Relaxed structures from a DFT study of InMe3 adsorbed on bare TaC(100)

They can include metastable forms and reference structures, such as a clean host or a free molecule. Learned potentials proposed many of the starting structures, and made any amorphous part.

A slab (C55H9InTa52), relaxed in r2SCAN+rVV10 with the first 52 atoms held:
117
Lattice="11.3545 0 0 0 11.3545 0 0 0 28" pbc="T T F"
C 0 0 5
Ta 2.184 0.437 5
C 4.367 0.873 5
Ta 6.551 1.31 5
C 8.734 1.747 5
Ta 10.918 2.184 5
C 1.747 2.62 5
Ta 3.93 3.057 5
C 6.114 3.494 5
Ta 8.298 3.93 5
C 10.481 4.367 5
Ta 1.31 4.804 5
C 3.494 5.241 5
Ta 5.677 5.677 5
C 7.861 6.114 5
Ta 10.044 6.551 5
C 0.873 6.987 5
Ta 3.057 7.424 5
C 5.241 7.861 5
Ta 7.424 8.298 5
C 9.608 8.734 5
Ta 0.437 9.171 5
C 2.62 9.608 5
Ta 4.804 10.044 5
C 6.987 10.481 5
Ta 9.171 10.918 5
Ta 0 0 7.227
C 2.184 0.437 7.227
Ta 4.367 0.873 7.227
C 6.551 1.31 7.227
Ta 8.734 1.747 7.227
C 10.918 2.184 7.227
Ta 1.747 2.62 7.227
C 3.93 3.057 7.227
Ta 6.114 3.494 7.227
C 8.298 3.93 7.227
Ta 10.481 4.367 7.227
C 1.31 4.804 7.227
Ta 3.494 5.241 7.227
C 5.677 5.677 7.227
Ta 7.861 6.114 7.227
C 10.044 6.551 7.227
Ta 0.873 6.987 7.227
C 3.057 7.424 7.227
Ta 5.241 7.861 7.227
C 7.424 8.298 7.227
Ta 9.608 8.734 7.227
C 0.437 9.171 7.227
Ta 2.62 9.608 7.227
C 4.804 10.044 7.227
Ta 6.987 10.481 7.227
C 9.171 10.918 7.227
Ta 2.211 0.443 9.409
Ta 6.514 1.332 9.434
Ta 10.919 2.183 9.384
Ta 3.965 3.032 9.448
Ta 8.272 3.925 9.404
Ta 1.312 4.808 9.381
Ta 5.686 5.644 9.402
Ta 10.048 6.554 9.385
Ta 3.054 7.428 9.386
Ta 7.427 8.293 9.383
Ta 0.432 9.17 9.384
Ta 4.797 10.078 9.4
Ta 9.17 10.914 9.38
C 0.005 0.002 9.473
C 4.366 0.874 9.46
C 8.729 1.742 9.473
C 1.752 2.624 9.471
C 6.116 3.492 9.46
C 10.476 4.365 9.472
C 3.497 5.237 9.47
C 7.861 6.114 9.471
C 0.874 6.987 9.471
C 5.241 7.861 9.473
C 9.606 8.736 9.472
C 2.619 9.608 9.471
C 6.986 10.485 9.473
Ta 8.749 1.732 11.535
Ta 1.704 2.626 11.53
Ta 10.471 4.372 11.533
Ta 3.48 5.281 11.529
Ta 7.87 6.136 11.532
Ta 0.861 6.986 11.534
Ta 5.245 7.865 11.533
Ta 9.612 8.739 11.535
Ta 2.607 9.588 11.532
Ta 7.002 10.473 11.534
Ta 0.003 11.349 11.535
Ta 4.364 0.834 11.611
Ta 6.153 3.509 11.605
C 2.171 0.434 11.712
C 6.561 1.302 11.724
C 10.915 2.185 11.724
C 3.911 3.07 11.715
C 8.313 3.935 11.696
C 1.308 4.809 11.703
C 5.679 5.687 11.707
C 10.047 6.552 11.718
C 3.055 7.426 11.723
C 7.425 8.297 11.716
C 0.435 9.172 11.716
C 4.806 10.028 11.692
C 9.171 10.915 11.713
H 4.54 11.164 13.741
H 7.129 3.742 13.759
In 4.201 2.872 14.035
C 4.249 0.661 14.367
C 6.235 3.712 14.394
H 3.27 0.416 14.781
H 1.609 3.441 14.79
H 6.084 4.725 14.767
H 2.552 4.935 14.842
C 2.572 3.869 15.075
H 4.999 0.653 15.165
H 6.534 3.057 15.219
H 2.704 3.746 16.151

A slab (C55H9InTa52), relaxed in r2SCAN+rVV10 with the first 52 atoms held:
117
Lattice="11.3545 0 0 0 11.3545 0 0 0 28" pbc="T T F"
C 0 0 5
Ta 2.184 0.437 5
C 4.367 0.873 5
Ta 6.551 1.31 5
C 8.734 1.747 5
Ta 10.918 2.184 5
C 1.747 2.62 5
Ta 3.93 3.057 5
C 6.114 3.494 5
Ta 8.298 3.93 5
C 10.481 4.367 5
Ta 1.31 4.804 5
C 3.494 5.241 5
Ta 5.677 5.677 5
C 7.861 6.114 5
Ta 10.044 6.551 5
C 0.873 6.987 5
Ta 3.057 7.424 5
C 5.241 7.861 5
Ta 7.424 8.298 5
C 9.608 8.734 5
Ta 0.437 9.171 5
C 2.62 9.608 5
Ta 4.804 10.044 5
C 6.987 10.481 5
Ta 9.171 10.918 5
Ta 0 0 7.227
C 2.184 0.437 7.227
Ta 4.367 0.873 7.227
C 6.551 1.31 7.227
Ta 8.734 1.747 7.227
C 10.918 2.184 7.227
Ta 1.747 2.62 7.227
C 3.93 3.057 7.227
Ta 6.114 3.494 7.227
C 8.298 3.93 7.227
Ta 10.481 4.367 7.227
C 1.31 4.804 7.227
Ta 3.494 5.241 7.227
C 5.677 5.677 7.227
Ta 7.861 6.114 7.227
C 10.044 6.551 7.227
Ta 0.873 6.987 7.227
C 3.057 7.424 7.227
Ta 5.241 7.861 7.227
C 7.424 8.298 7.227
Ta 9.608 8.734 7.227
C 0.437 9.171 7.227
Ta 2.62 9.608 7.227
C 4.804 10.044 7.227
Ta 6.987 10.481 7.227
C 9.171 10.918 7.227
Ta 2.158 0.432 9.408
Ta 6.552 1.314 9.38
Ta 10.925 2.151 9.4
Ta 3.935 3.058 9.384
Ta 8.295 3.935 9.383
Ta 1.313 4.8 9.387
Ta 5.674 5.674 9.385
Ta 10.036 6.586 9.404
Ta 3.054 7.42 9.381
Ta 7.451 8.303 9.404
Ta 0.401 9.194 9.448
Ta 4.803 10.045 9.383
Ta 9.206 10.895 9.434
C 0.002 -0.001 9.46
C 4.363 0.871 9.473
C 8.736 1.742 9.473
C 1.748 2.62 9.471
C 6.116 3.492 9.472
C 10.48 4.367 9.473
C 3.493 5.241 9.471
C 7.86 6.114 9.471
C 0.87 6.99 9.471
C 5.246 7.863 9.472
C 9.606 8.736 9.46
C 2.615 9.604 9.471
C 6.993 10.486 9.473
Ta 4.364 0.879 11.535
Ta 8.72 1.754 11.535
Ta 1.76 2.64 11.532
Ta 6.11 3.489 11.535
Ta 10.476 4.362 11.533
Ta 3.506 5.242 11.534
Ta 7.851 6.092 11.532
Ta 0.887 6.947 11.53
Ta 5.25 7.856 11.532
Ta 2.663 9.603 11.529
Ta 6.972 10.496 11.535
Ta 0.004 0.041 11.606
Ta 9.569 8.72 11.611
C 2.196 0.44 11.71
C 6.55 1.313 11.713
C 10.916 2.199 11.695
C 3.933 3.056 11.716
C 8.297 3.931 11.716
C 1.312 4.802 11.723
C 5.675 5.677 11.718
C 10.043 6.541 11.708
C 3.06 7.419 11.703
C 7.408 8.293 11.693
C 0.456 9.159 11.716
C 4.806 10.043 11.723
C 9.161 10.927 11.724
H 8.56 8.486 13.742
H 11.194 1.036 13.754
In 0.16 9.349 14.036
C 0.145 0.197 14.391
C 9.458 8.538 14.37
H 1.134 0.445 14.778
H 1.69 7.188 14.807
H 9.609 7.537 14.776
H 2.704 8.636 14.84
C 1.714 8.245 15.081
H 10.768 0.22 15.206
H 9.163 9.221 15.173
H 1.554 8.33 16.157

A slab (C55H9InTa52), relaxed in r2SCAN+rVV10 with the first 52 atoms held:
117
Lattice="11.3545 0 0 0 11.3545 0 0 0 28" pbc="T T F"
C 0 0 5
Ta 2.184 0.437 5
C 4.367 0.873 5
Ta 6.551 1.31 5
C 8.734 1.747 5
Ta 10.918 2.184 5
C 1.747 2.62 5
Ta 3.93 3.057 5
C 6.114 3.494 5
Ta 8.298 3.93 5
C 10.481 4.367 5
Ta 1.31 4.804 5
C 3.494 5.241 5
Ta 5.677 5.677 5
C 7.861 6.114 5
Ta 10.044 6.551 5
C 0.873 6.987 5
Ta 3.057 7.424 5
C 5.241 7.861 5
Ta 7.424 8.298 5
C 9.608 8.734 5
Ta 0.437 9.171 5
C 2.62 9.608 5
Ta 4.804 10.044 5
C 6.987 10.481 5
Ta 9.171 10.918 5
Ta 0 0 7.227
C 2.184 0.437 7.227
Ta 4.367 0.873 7.227
C 6.551 1.31 7.227
Ta 8.734 1.747 7.227
C 10.918 2.184 7.227
Ta 1.747 2.62 7.227
C 3.93 3.057 7.227
Ta 6.114 3.494 7.227
C 8.298 3.93 7.227
Ta 10.481 4.367 7.227
C 1.31 4.804 7.227
Ta 3.494 5.241 7.227
C 5.677 5.677 7.227
Ta 7.861 6.114 7.227
C 10.044 6.551 7.227
Ta 0.873 6.987 7.227
C 3.057 7.424 7.227
Ta 5.241 7.861 7.227
C 7.424 8.298 7.227
Ta 9.608 8.734 7.227
C 0.437 9.171 7.227
Ta 2.62 9.608 7.227
C 4.804 10.044 7.227
Ta 6.987 10.481 7.227
C 9.171 10.918 7.227
Ta 2.188 0.439 9.386
Ta 6.557 1.283 9.409
Ta 10.921 2.182 9.382
Ta 3.929 3.062 9.384
Ta 8.297 3.929 9.384
Ta 1.313 4.801 9.385
Ta 5.673 5.678 9.38
Ta 10.039 6.576 9.404
Ta 3.052 7.421 9.383
Ta 7.446 8.334 9.434
Ta 0.403 9.162 9.402
Ta 4.838 10.051 9.4
Ta 9.146 10.883 9.448
C 4.367 0.875 9.471
C 8.738 1.742 9.471
C 1.747 2.62 9.472
C 6.116 3.489 9.473
C 10.479 4.372 9.472
C 3.495 5.242 9.472
C 7.856 6.12 9.473
C 0.874 6.987 9.471
C 5.245 7.862 9.473
C 9.605 8.732 9.461
C 2.62 9.607 9.473
C 6.988 10.483 9.46
C 11.351 11.351 9.47
Ta 0.04 0.013 11.529
Ta 4.347 0.887 11.532
Ta 8.739 1.79 11.53
Ta 1.745 2.633 11.534
Ta 6.108 3.49 11.535
Ta 10.486 4.377 11.533
Ta 3.498 5.237 11.535
Ta 7.846 6.099 11.535
Ta 0.895 6.978 11.532
Ta 5.233 7.846 11.535
Ta 2.625 9.603 11.533
Ta 9.622 8.695 11.606
Ta 6.947 10.485 11.611
C 2.185 0.438 11.723
C 6.548 1.323 11.711
C 10.923 2.186 11.704
C 3.931 3.059 11.716
C 8.299 3.933 11.724
C 1.311 4.802 11.718
C 5.675 5.677 11.713
C 10.048 6.535 11.696
C 3.056 7.423 11.716
C 7.416 8.287 11.724
C 0.446 9.17 11.707
C 4.787 10.043 11.692
C 9.184 10.937 11.716
H 5.924 10.306 13.741
H 9.853 7.715 13.756
In 8.984 10.647 14.036
C 9.82 8.61 14.39
C 6.774 10.601 14.368
H 6.527 0.226 14.78
H 9.569 1.878 14.802
H 10.832 8.76 14.769
H 11.057 0.924 14.851
C 9.991 0.91 15.083
H 9.16 8.312 15.212
H 6.766 9.852 15.168
H 9.866 0.774 16.158

A slab (C55H9InTa52), relaxed in r2SCAN+rVV10 with the first 52 atoms held:
117
Lattice="11.3545 0 0 0 11.3545 0 0 0 28" pbc="T T F"
C 0 0 5
Ta 2.184 0.437 5
C 4.367 0.873 5
Ta 6.551 1.31 5
C 8.734 1.747 5
Ta 10.918 2.184 5
C 1.747 2.62 5
Ta 3.93 3.057 5
C 6.114 3.494 5
Ta 8.298 3.93 5
C 10.481 4.367 5
Ta 1.31 4.804 5
C 3.494 5.241 5
Ta 5.677 5.677 5
C 7.861 6.114 5
Ta 10.044 6.551 5
C 0.873 6.987 5
Ta 3.057 7.424 5
C 5.241 7.861 5
Ta 7.424 8.298 5
C 9.608 8.734 5
Ta 0.437 9.171 5
C 2.62 9.608 5
Ta 4.804 10.044 5
C 6.987 10.481 5
Ta 9.171 10.918 5
Ta 0 0 7.227
C 2.184 0.437 7.227
Ta 4.367 0.873 7.227
C 6.551 1.31 7.227
Ta 8.734 1.747 7.227
C 10.918 2.184 7.227
Ta 1.747 2.62 7.227
C 3.93 3.057 7.227
Ta 6.114 3.494 7.227
C 8.298 3.93 7.227
Ta 10.481 4.367 7.227
C 1.31 4.804 7.227
Ta 3.494 5.241 7.227
C 5.677 5.677 7.227
Ta 7.861 6.114 7.227
C 10.044 6.551 7.227
Ta 0.873 6.987 7.227
C 3.057 7.424 7.227
Ta 5.241 7.861 7.227
C 7.424 8.298 7.227
Ta 9.608 8.734 7.227
C 0.437 9.171 7.227
Ta 2.62 9.608 7.227
C 4.804 10.044 7.227
Ta 6.987 10.481 7.227
C 9.171 10.918 7.227
Ta 2.188 0.44 9.383
Ta 6.556 1.284 9.404
Ta 10.922 2.183 9.38
Ta 3.927 3.06 9.385
Ta 8.298 3.932 9.384
Ta 1.312 4.799 9.384
Ta 5.674 5.679 9.381
Ta 10.039 6.577 9.409
Ta 3.053 7.421 9.387
Ta 7.448 8.333 9.448
Ta 0.404 9.164 9.4
Ta 4.838 10.053 9.403
Ta 9.148 10.882 9.434
C 4.367 0.874 9.471
C 8.739 1.741 9.473
C 1.745 2.619 9.472
C 6.116 3.488 9.472
C 10.479 4.372 9.473
C 3.494 5.241 9.471
C 7.857 6.119 9.471
C 0.873 6.986 9.471
C 5.244 7.864 9.47
C 9.607 8.733 9.46
C 2.62 9.608 9.473
C 6.99 10.483 9.461
C 11.35 11.353 9.473
Ta 0.008 0.015 11.534
Ta 4.345 0.883 11.532
Ta 8.749 1.762 11.535
Ta 1.742 2.624 11.535
Ta 6.11 3.484 11.533
Ta 10.487 4.37 11.535
Ta 3.495 5.228 11.534
Ta 7.856 6.071 11.53
Ta 0.894 6.974 11.532
Ta 5.2 7.847 11.529
Ta 2.616 9.613 11.533
Ta 9.649 8.73 11.608
Ta 6.973 10.52 11.608
C 2.184 0.438 11.716
C 6.547 1.326 11.695
C 10.92 2.184 11.713
C 3.93 3.059 11.718
C 8.296 3.928 11.724
C 1.309 4.802 11.716
C 5.672 5.675 11.703
C 10.047 6.538 11.711
C 3.055 7.423 11.723
C 7.412 8.278 11.715
C 0.453 9.172 11.693
C 4.794 10.046 11.707
C 9.18 10.928 11.724
H 10.659 8.906 13.743
H 6.737 0.156 13.752
In 7.609 8.569 14.036
C 9.816 8.611 14.379
C 6.776 10.612 14.381
H 6.977 5.998 14.812
H 5.503 6.972 14.83
H 10.065 7.63 14.785
H 5.768 10.46 14.767
C 6.565 6.973 15.079
H 9.831 9.357 15.18
H 7.443 10.907 15.198
H 6.673 7.116 16.155

The free adsorbate (C3H9In), relaxed in r2SCAN+rVV10:
13
C3H9In
In -0.009 -0.009 0.008
C -0.978 1.925 -0.155
H -0.943 2.262 -1.194
H -0.456 2.668 0.448
H -2.021 1.884 0.156
C -1.18 -1.806 0.327
H -2.182 -1.707 -0.089
H -1.279 -1.98 1.401
H -0.694 -2.678 -0.109
C 2.15 -0.128 -0.163
H 2.429 -0.103 -1.219
H 2.628 0.722 0.324
H 2.537 -1.051 0.266

A slab (C55H9InTa52), relaxed in rev-vdW-DF2 with the first 52 atoms held:
117
Lattice="11.3795 0 0 0 11.3795 0 0 0 28.0616" pbc="T T F"
C 0 0 5.011
Ta 2.189 0.438 5.011
C 4.377 0.875 5.011
Ta 6.565 1.313 5.011
C 8.753 1.751 5.011
Ta 10.942 2.189 5.011
C 1.751 2.626 5.011
Ta 3.939 3.064 5.011
C 6.128 3.502 5.011
Ta 8.316 3.939 5.011
C 10.504 4.377 5.011
Ta 1.313 4.815 5.011
C 3.502 5.253 5.011
Ta 5.69 5.69 5.011
C 7.878 6.128 5.011
Ta 10.066 6.565 5.011
C 0.875 7.002 5.011
Ta 3.064 7.44 5.011
C 5.253 7.878 5.011
Ta 7.44 8.316 5.011
C 9.629 8.753 5.011
Ta 0.438 9.191 5.011
C 2.626 9.629 5.011
Ta 4.815 10.066 5.011
C 7.002 10.504 5.011
Ta 9.191 10.942 5.011
Ta 0 0 7.243
C 2.189 0.438 7.243
Ta 4.377 0.875 7.243
C 6.565 1.313 7.243
Ta 8.753 1.751 7.243
C 10.942 2.189 7.243
Ta 1.751 2.626 7.243
C 3.939 3.064 7.243
Ta 6.128 3.502 7.243
C 8.316 3.939 7.243
Ta 10.504 4.377 7.243
C 1.313 4.815 7.243
Ta 3.502 5.253 7.243
C 5.69 5.69 7.243
Ta 7.878 6.128 7.243
C 10.066 6.565 7.243
Ta 0.875 7.002 7.243
C 3.064 7.44 7.243
Ta 5.253 7.878 7.243
C 7.44 8.316 7.243
Ta 9.629 8.753 7.243
C 0.438 9.191 7.243
Ta 2.626 9.629 7.243
C 4.815 10.066 7.243
Ta 7.002 10.504 7.243
C 9.191 10.942 7.243
Ta 2.186 0.441 9.41
Ta 6.566 1.314 9.408
Ta 10.943 2.184 9.409
Ta 3.936 3.065 9.406
Ta 8.311 3.962 9.429
Ta 1.31 4.813 9.41
Ta 10.039 6.559 9.422
Ta 3.092 7.448 9.424
Ta 0.441 9.193 9.408
Ta 4.82 10.044 9.425
Ta 9.194 10.942 9.406
C 4.379 0.871 9.493
C 8.752 1.755 9.494
C 1.751 2.627 9.492
C 6.124 3.506 9.491
C 10.504 4.376 9.492
C 3.504 5.255 9.491
Ta 5.71 5.72 9.464
C 7.878 6.126 9.481
C 0.876 7.003 9.494
C 5.254 7.88 9.481
Ta 7.421 8.285 9.45
C 9.625 8.752 9.495
C 2.626 9.63 9.492
C 7.007 10.499 9.495
C 11.378 11.378 9.493
Ta 11.376 0.004 11.564
Ta 4.373 0.868 11.562
Ta 8.759 1.753 11.565
Ta 1.752 2.616 11.564
Ta 6.123 3.463 11.558
Ta 10.522 4.364 11.561
Ta 3.465 5.239 11.558
Ta 7.914 6.124 11.631
Ta 0.872 7.007 11.563
Ta 5.239 7.912 11.631
Ta 9.636 8.767 11.564
Ta 2.607 9.638 11.561
Ta 7.016 10.518 11.564
C 2.188 0.44 11.741
C 6.564 1.311 11.747
C 10.941 2.186 11.74
C 3.934 3.061 11.729
C 8.319 3.928 11.735
C 1.311 4.813 11.745
C 5.678 5.671 11.738
C 10.082 6.567 11.717
C 3.055 7.442 11.733
C 7.448 8.325 11.746
C 0.438 9.192 11.739
C 4.811 10.081 11.718
C 9.194 10.943 11.738
H 8.945 6.288 13.773
H 4.998 8.923 13.776
In 5.879 5.971 14.082
C 8.1 6.004 14.424
C 5.046 8.03 14.424
H 8.339 5.015 14.837
H 4.035 7.872 14.821
H 5.248 3.398 14.901
H 3.758 4.379 14.895
C 4.826 4.38 15.152
H 8.121 6.762 15.223
H 5.727 8.336 15.235
H 4.935 4.553 16.232

A slab (C55H9InTa52), relaxed in vdW-DF2 with the first 52 atoms held:
117
Lattice="11.6168 0 0 0 11.6168 0 0 0 28.6468" pbc="T T F"
C 0 0 5.116
Ta 2.235 0.447 5.116
C 4.468 0.893 5.116
Ta 6.702 1.34 5.116
C 8.936 1.787 5.116
Ta 11.17 2.235 5.116
C 1.787 2.68 5.116
Ta 4.021 3.128 5.116
C 6.255 3.575 5.116
Ta 8.49 4.021 5.116
C 10.723 4.468 5.116
Ta 1.34 4.915 5.116
C 3.575 5.362 5.116
Ta 5.808 5.808 5.116
C 8.043 6.255 5.116
Ta 10.276 6.702 5.116
C 0.893 7.148 5.116
Ta 3.128 7.596 5.116
C 5.362 8.043 5.116
Ta 7.596 8.49 5.116
C 9.83 8.936 5.116
Ta 0.447 9.383 5.116
C 2.68 9.83 5.116
Ta 4.915 10.276 5.116
C 7.148 10.723 5.116
Ta 9.383 11.17 5.116
Ta 0 0 7.394
C 2.235 0.447 7.394
Ta 4.468 0.893 7.394
C 6.702 1.34 7.394
Ta 8.936 1.787 7.394
C 11.17 2.235 7.394
Ta 1.787 2.68 7.394
C 4.021 3.128 7.394
Ta 6.255 3.575 7.394
C 8.49 4.021 7.394
Ta 10.723 4.468 7.394
C 1.34 4.915 7.394
Ta 3.575 5.362 7.394
C 5.808 5.808 7.394
Ta 8.043 6.255 7.394
C 10.276 6.702 7.394
Ta 0.893 7.148 7.394
C 3.128 7.596 7.394
Ta 5.362 8.043 7.394
C 7.596 8.49 7.394
Ta 9.83 8.936 7.394
C 0.447 9.383 7.394
Ta 2.68 9.83 7.394
C 4.915 10.276 7.394
Ta 7.148 10.723 7.394
C 9.383 11.17 7.394
Ta 2.233 0.447 9.595
Ta 6.701 1.34 9.596
Ta 11.17 2.232 9.595
Ta 4.02 3.134 9.599
Ta 8.489 4.024 9.598
Ta 1.344 4.917 9.6
Ta 5.803 5.818 9.618
Ta 10.274 6.701 9.596
Ta 3.141 7.593 9.61
Ta 7.586 8.484 9.608
Ta 0.445 9.384 9.593
Ta 4.918 10.268 9.6
Ta 9.386 11.171 9.594
C 0 -0.001 9.714
C 4.468 0.893 9.715
C 8.936 1.788 9.715
C 1.787 2.68 9.713
C 6.254 3.575 9.711
C 10.725 4.468 9.714
C 3.573 5.362 9.705
C 8.043 6.254 9.708
C 0.895 7.151 9.715
C 5.362 8.044 9.702
C 9.827 8.936 9.715
C 2.68 9.829 9.713
C 7.151 10.724 9.713
Ta 11.614 0 11.815
Ta 4.465 0.889 11.815
Ta 8.943 1.789 11.815
Ta 1.785 2.67 11.813
Ta 6.258 3.555 11.808
Ta 10.733 4.463 11.814
Ta 3.554 5.354 11.815
Ta 8.065 6.252 11.811
Ta 0.887 7.156 11.815
Ta 5.36 8.061 11.825
Ta 9.829 8.942 11.815
Ta 2.672 9.835 11.811
Ta 7.155 10.735 11.812
C 2.235 0.448 11.984
C 6.701 1.343 11.988
C 11.169 2.234 11.984
C 4.02 3.124 11.968
C 8.492 4.018 11.966
C 1.342 4.915 11.983
C 5.81 5.808 12.042
C 10.274 6.7 11.987
C 3.122 7.598 11.97
C 7.6 8.493 11.969
C 0.447 9.383 11.983
C 4.915 10.277 11.973
C 9.383 11.169 11.983
H 2.994 5.205 14.71
H 4.566 8.839 14.679
In 5.711 6.136 14.796
H 8.556 5.982 14.869
H 6.334 8.95 14.914
H 4.062 3.844 15.132
H 7.898 4.354 15.147
C 5.437 8.372 15.136
C 3.88 4.908 15.277
C 7.767 5.413 15.366
H 5.281 8.377 16.22
H 3.67 5.099 16.332
H 7.862 5.577 16.442
